{"compound": "the reaction AlCl4* → AlCl3* + Cl* on Al/Co-terminated CoAl(110)", "method": "harmonic transition-state theory on r²SCAN+rVV10//rev-vdW-DF2", "remark": "the same calculation in rev-vdW-DF2 missed its lab check on barriers; a bond is so stretched that an adsorbate may be little more than its pieces; the barrier may be too low, as DFT didn't follow the whole path; the slab's lower magnetic state isn't used", "log10 of the forward rate constant in s⁻¹ at 200 °C": 10.0, "log10 of the forward rate constant in s⁻¹ at 300 °C": 10.4, "log10 of the forward rate constant in s⁻¹ at 400 °C": 10.7}
{"compound": "dissociation of adsorbed Ta(CH3O)(NH3) to adsorbed Ta(NH3) and CH3O on N-terminated ε-TaN(10-11)", "method": "harmonic transition-state theory on optB88-vdW//rev-vdW-DF2", "remark": "the same calculation in rev-vdW-DF2 missed its lab check on barriers", "log10 of the forward rate constant in s⁻¹ at 200 °C": 0.2, "log10 of the forward rate constant in s⁻¹ at 300 °C": 2.2, "log10 of the forward rate constant in s⁻¹ at 400 °C": 3.5, "log10 of the reverse reaction rate per site in s⁻¹ at unit coverages and 300 °C": 3.1}
{"compound": "loss of one H atom from adsorbed CH3N(CH)CH2CH2N(CH3)CH3 to the Al/Ni-terminated NiAl(110) surface, leaving CH3N(C)CH2CH2N(CH3)CH3* and H*", "method": "harmonic transition-state theory on r²SCAN+rVV10//rev-vdW-DF2", "remark": "the same calculation in rev-vdW-DF2 missed its lab check on barriers", "log10 of the forward rate constant in s⁻¹ at 200 °C": 7.3, "log10 of the forward rate constant in s⁻¹ at 300 °C": 8.5, "log10 of the forward rate constant in s⁻¹ at 400 °C": 9.4, "log10 of the reverse reaction rate per site in s⁻¹ at unit coverages and 300 °C": 5.0}
{"compound": "reaction IrCp(CO)2* → Ir(cyclo[CCHCHCHCH])(CO)2* + H* on Si-terminated IrSi(011) (axes b < a < c)", "method": "harmonic transition-state theory on RPBE//rev-vdW-DF2", "log10 of the forward rate constant in s⁻¹ at 200 °C": 9.3, "log10 of the forward rate constant in s⁻¹ at 300 °C": 10.1, "log10 of the forward rate constant in s⁻¹ at 400 °C": 10.7, "log10 of the reverse reaction rate per site in s⁻¹ at unit coverages and 300 °C": 4.4, "log10 of the reactive sticking coefficient at 300 °C": -6.3}
{"compound": "the reaction CH3OH* → CH3O* + H* on Ru(0001) precovered with 1.9 (EtCp) per nm²", "system": "1.59 nm² cell", "method": "harmonic transition-state theory on r²SCAN+rVV10//rev-vdW-DF2", "remark": "the same calculation in rev-vdW-DF2 missed its lab check on clean surfaces' barriers", "log10 of the forward rate constant in s⁻¹ at 200 °C": 7.9, "log10 of the forward rate constant in s⁻¹ at 300 °C": 8.6, "log10 of the forward rate constant in s⁻¹ at 400 °C": 9.1, "log10 of the reverse reaction rate per site in s⁻¹ at unit coverages and 300 °C": 1.7}
{"compound": "cyclo[CH2CH2CH2CH2CH2CH2]* + * → cyclo[CH2CH2CH2CH2CH2CH]* + H* over Ir(211)", "method": "harmonic transition-state theory on rev-vdW-DF2", "remark": "this method missed its lab check on barriers", "log10 of the forward rate constant in s⁻¹ at 200 °C": 10.3, "log10 of the forward rate constant in s⁻¹ at 300 °C": 10.7, "log10 of the forward rate constant in s⁻¹ at 400 °C": 11.0, "log10 of the reverse reaction rate per site in s⁻¹ at unit coverages and 300 °C": 4.9, "log10 of the reactive sticking coefficient at 300 °C": 0.0}
{"compound": "loss of one I atom from adsorbed CH3I to the Ni/Si-terminated NiSi(111) surface, leaving CH3* and I*", "method": "harmonic transition-state theory on RPBE//rev-vdW-DF2", "log10 of the forward rate constant in s⁻¹ at 200 °C": 4.5, "log10 of the forward rate constant in s⁻¹ at 300 °C": 5.9, "log10 of the forward rate constant in s⁻¹ at 400 °C": 6.9, "log10 of the reverse reaction rate per site in s⁻¹ at unit coverages and 300 °C": -12.2, "log10 of the reactive sticking coefficient at 300 °C": -9.2}
{"compound": "dissociation of adsorbed SiHI into adsorbed SiH and I on Si/Ti-terminated C54 TiSi2(131) (a < b < c setting)", "method": "harmonic transition-state theory on RPBE//rev-vdW-DF2", "log10 of the forward rate constant in s⁻¹ at 200 °C": 12.2, "log10 of the forward rate constant in s⁻¹ at 300 °C": 12.3, "log10 of the forward rate constant in s⁻¹ at 400 °C": 12.3, "log10 of the reverse reaction rate per site in s⁻¹ at unit coverages and 300 °C": 7.6}
{"compound": "dissociation of adsorbed AlH(CH3)2Br into Al(CH3)2Br* and H* on Al-terminated Al3Ti(110)", "method": "harmonic transition-state theory on RPBE//rev-vdW-DF2", "log10 of the forward rate constant in s⁻¹ at 200 °C": 12.3, "log10 of the forward rate constant in s⁻¹ at 300 °C": 12.4, "log10 of the forward rate constant in s⁻¹ at 400 °C": 12.5}
{"compound": "dissociation of cyclo[CH(SiH)CHCHCHCH]* into cyclo[CH(Si)CHCHCHCH]* and H* on the Ni-terminated (100) slab of δ-Ni2Si (b < a < c)", "method": "harmonic transition-state theory on RPBE//rev-vdW-DF2", "log10 of the forward rate constant in s⁻¹ at 200 °C": 13.0, "log10 of the forward rate constant in s⁻¹ at 300 °C": 13.1, "log10 of the forward rate constant in s⁻¹ at 400 °C": 13.1, "log10 of the reverse reaction rate per site in s⁻¹ at unit coverages and 300 °C": 11.1}
{"compound": "the reaction CH3CNHCH* → CH3CNHC* + H* on Rh(111)", "method": "harmonic transition-state theory on rev-vdW-DF2", "remark": "this method missed its lab check on barriers", "log10 of the forward rate constant in s⁻¹ at 200 °C": 6.9, "log10 of the forward rate constant in s⁻¹ at 300 °C": 8.1, "log10 of the forward rate constant in s⁻¹ at 400 °C": 8.9, "log10 of the reverse reaction rate per site in s⁻¹ at unit coverages and 300 °C": 8.0}
{"compound": "the reaction AlH3Br* → AlH3* + Br* on Mo(110)", "method": "harmonic transition-state theory on RPBE//rev-vdW-DF2", "remark": "a bond is so stretched that an adsorbate may be little more than its pieces; no saddle, as the path falls straight to the products; further bonds break past the saddle", "log10 of the forward rate constant in s⁻¹ at 200 °C": 11.8, "log10 of the forward rate constant in s⁻¹ at 300 °C": 12.0, "log10 of the forward rate constant in s⁻¹ at 400 °C": 12.1}
{"compound": "CH3N* → CH2N* + H* on Si-terminated HfSi(210) (b < c < a)", "method": "harmonic transition-state theory on RPBE//rev-vdW-DF2", "log10 of the forward rate constant in s⁻¹ at 200 °C": 2.5, "log10 of the forward rate constant in s⁻¹ at 300 °C": 4.3, "log10 of the forward rate constant in s⁻¹ at 400 °C": 5.5, "log10 of the reverse reaction rate per site in s⁻¹ at unit coverages and 300 °C": 10.1}
{"compound": "SiOH* dissociation to OH* + Si* at the (110) surface of tungsten", "method": "harmonic transition-state theory on r²SCAN+rVV10//rev-vdW-DF2", "remark": "the same calculation in rev-vdW-DF2 missed its lab check on barriers", "log10 of the forward rate constant in s⁻¹ at 200 °C": 2.2, "log10 of the forward rate constant in s⁻¹ at 300 °C": 3.9, "log10 of the forward rate constant in s⁻¹ at 400 °C": 5.2, "log10 of the reverse reaction rate per site in s⁻¹ at unit coverages and 300 °C": 2.9}
{"compound": "splitting of adsorbed CN into C and N adatoms on Al/Rh-terminated RhAl(110)", "method": "harmonic transition-state theory on rev-vdW-DF2", "remark": "this method missed its lab check on barriers", "log10 of the forward rate constant in s⁻¹ at 200 °C": -15.6, "log10 of the forward rate constant in s⁻¹ at 300 °C": -10.7, "log10 of the forward rate constant in s⁻¹ at 400 °C": -7.3, "log10 of the reverse reaction rate per site in s⁻¹ at unit coverages and 300 °C": 2.9}
{"compound": "reaction NH* + O* → OH* + N* on Al-terminated θ-CuAl2(001)", "method": "harmonic transition-state theory on optB88-vdW//rev-vdW-DF2", "remark": "the same calculation in rev-vdW-DF2 missed its lab check on barriers", "log10 k_fwd (s⁻¹ per site, unit coverages) at 200 °C": -6.7, "log10 k_fwd (s⁻¹ per site, unit coverages) at 300 °C": -3.2, "log10 k_fwd (s⁻¹ per site, unit coverages) at 400 °C": -0.8, "log10 of the reverse reaction rate per site in s⁻¹ at unit coverages and 300 °C": 8.1}
{"compound": "dissociation of adsorbed AlCl3F into AlCl2F* and Cl* on Al-terminated RuAl(100)", "method": "harmonic transition-state theory on RPBE//rev-vdW-DF2", "log10 of the forward rate constant in s⁻¹ at 200 °C": 11.3, "log10 of the forward rate constant in s⁻¹ at 300 °C": 11.6, "log10 of the forward rate constant in s⁻¹ at 400 °C": 11.8, "log10 of the reverse reaction rate per site in s⁻¹ at unit coverages and 300 °C": 9.1}
{"compound": "TiNBr* decomposition to TiBr* + N* on the mixed N–Ti termination of TiN(100)", "method": "harmonic transition-state theory on rev-vdW-DF2", "remark": "this method missed its lab check on barriers; the saddle has no imaginary mode on a rigid slab", "log10 of the forward rate constant in s⁻¹ at 200 °C": -20.6, "log10 of the forward rate constant in s⁻¹ at 300 °C": -14.9, "log10 of the forward rate constant in s⁻¹ at 400 °C": -10.9, "log10 of the reverse reaction rate per site in s⁻¹ at unit coverages and 300 °C": 11.0}
{"compound": "Ru(CO)5* → Ru(CO)4* + CO* on Ru/Si-terminated RuSi(110) with the CsCl structure", "method": "harmonic transition-state theory on r²SCAN+rVV10//rev-vdW-DF2", "remark": "the same calculation in rev-vdW-DF2 missed its lab check on barriers; it probably has a faster way to split; further bonds break past the saddle", "log10 of the forward rate constant in s⁻¹ at 200 °C": 10.1, "log10 of the forward rate constant in s⁻¹ at 300 °C": 10.5, "log10 of the forward rate constant in s⁻¹ at 400 °C": 10.8, "log10 of the reverse reaction rate per site in s⁻¹ at unit coverages and 300 °C": -5.4, "log10 of the reactive sticking coefficient at 300 °C": 0.0}
{"compound": "the reaction Co(C2H5)Cl* → CoCl* + C2H5* on Co(0001)", "method": "harmonic transition-state theory on rev-vdW-DF2", "remark": "this method missed its lab check on barriers", "log10 of the forward rate constant in s⁻¹ at 200 °C": 7.5, "log10 of the forward rate constant in s⁻¹ at 300 °C": 8.5, "log10 of the forward rate constant in s⁻¹ at 400 °C": 9.1, "log10 of the reverse reaction rate per site in s⁻¹ at unit coverages and 300 °C": 9.9}
{"compound": "reaction chain-C6* → 2 CCC* on Si-terminated PtSi(011) (axes b < a < c)", "system": "chain-C6: a chain of bare carbon atoms", "method": "harmonic transition-state theory on RPBE//rev-vdW-DF2", "log10 of the forward rate constant in s⁻¹ at 200 °C": -15.2, "log10 of the forward rate constant in s⁻¹ at 300 °C": -10.5, "log10 of the forward rate constant in s⁻¹ at 400 °C": -7.2}
{"compound": "dissociation of adsorbed SiClI2 into SiI2* and Cl* on Si-terminated CoSi2(111)", "method": "harmonic transition-state theory on RPBE//rev-vdW-DF2", "log10 of the forward rate constant in s⁻¹ at 200 °C": 9.4, "log10 of the forward rate constant in s⁻¹ at 300 °C": 10.0, "log10 of the forward rate constant in s⁻¹ at 400 °C": 10.4, "log10 of the reverse reaction rate per site in s⁻¹ at unit coverages and 300 °C": 9.7}
{"compound": "conversion of MoNI* and H* to MoN* and HI* on the mixed Mo–N termination of β-Mo2N(001)", "method": "harmonic transition-state theory on RPBE//rev-vdW-DF2", "remark": "only an estimate, as no saddle converged", "log10 k_fwd (s⁻¹ per site, unit coverages) at 200 °C": -16.6, "log10 k_fwd (s⁻¹ per site, unit coverages) at 300 °C": -11.4, "log10 k_fwd (s⁻¹ per site, unit coverages) at 400 °C": -7.8, "log10 of the reverse reaction rate per site in s⁻¹ at unit coverages and 300 °C": 11.2}
{"compound": "decomposition of adsorbed SiH2N(C(CH3)(NCH3))(CH3) to adsorbed Me-amd and SiH2 on Si-terminated MnP-type RhSi(011) (lattice parameters b < a < c)", "system": "Me-amd: N,N'-dimethylacetamidinate", "method": "harmonic transition-state theory on optB88-vdW//rev-vdW-DF2", "remark": "the same calculation in rev-vdW-DF2 missed its lab check on barriers", "log10 of the forward rate constant in s⁻¹ at 200 °C": 7.6, "log10 of the forward rate constant in s⁻¹ at 300 °C": 8.5, "log10 of the forward rate constant in s⁻¹ at 400 °C": 9.1, "log10 of the reverse reaction rate per site in s⁻¹ at unit coverages and 300 °C": 8.6}